Crystal & Symmetry & Case & Method & Formation energy with the Fermi level at midgap [eV] \\
\hline
Hg2PBrCl & C2/m & Br vacancy, in equilibrium with the phases into which the crystal would decompose & r2SCAN+rVV10 with HSE06 band edges & 0.01 \\